Task: estimate the GW (G₀W₀@PBEsol) result for In$_3$AlN$_4$ (P3m1).
Answer: calculated min. direct gap 0.769 eV